{"formula": "K2CdGeSe3S", "sg": "P2", "xc": "Hartree-Fock", "calculated band gap [eV]": 9.18}